First-principles data

We ran PBE+D3(BJ) on ScB3N4 (Pmm2, orthorhombic) (keeping the AlB3N4 lattice) and found that its DOS within ~0.2 eV of E_F is 0.165 states/eV per atom.